Calculated properties

DD-PBE0 on HSE06 geometries predicts that B on C's site next to Mg on Si's site in 4H-SiC (P63mc) (4H polytype, charge -2, spin 1/2, on the quasi-cubic site of C and the quasi-cubic site of Si, about C3v symmetry) has a total boron spin population of 0.52 electrons, a total carbon spin population of 0.25 electrons, a total magnesium spin population of 0.11 electrons and a total silicon spin population of 0.13 electrons.
HSE06 hybrid DFT gives Be replacing B paired with B on the N site in h-boron nitride (P6_3/mmc) (S = 1/2 center of roughly Cs symmetry in charge state 0, lattice constants from experiment) a total boron spin population of 0.72 electrons, a total beryllium spin population of 0.09 electrons and a total nitrogen spin population of 0.19 electrons.